DFT results

Q: What does PET-OMAD-S (machine-learned potential) give for ordered GaP0.5As0.5 (P2_1/m, No. 11)?
A: The Debye temperature ΘD from the average sound velocity is 330.8 K.

Q: What does PBEsol+U give for ordered Mg0.5Cd0.25Zn0.25Se (P-42m, No. 111)?
A: The Debye temperature ΘD from the average sound velocity is 225.7 K.

Task: estimate the MACE-MPA-0 (machine-learned potential) result for C2Ge2La2PbSiW4 (I4mm, No. 107).
Answer: Debye temperature ΘD from the average sound velocity 307.6 K

Task: estimate the BEEF-vdW result for CdO6SnTe (P312, No. 149).
Answer: Debye temperature ΘD from the average sound velocity 368.1 K